Simulation summary

Within harmonic transition-state theory on optB88-vdW//rev-vdW-DF2, the reaction Ru(dmpd)* → Ru* + dmpd* on Ru(10-15) (dmpd: 2,4-dimethylpentadienyl) (remark: the same calculation in rev-vdW-DF2 missed its lab check on barriers; an earlier saddle may be higher) is found to have a log10 of the forward rate constant in s⁻¹ at 200 °C of 9.9, a log10 of the forward rate constant in s⁻¹ at 300 °C of 10.4, a log10 of the forward rate constant in s⁻¹ at 400 °C of 10.7 and a lg(k<sub>rev</sub>/s⁻¹) at 300 °C, site-normalised, unit coverages of 8.2.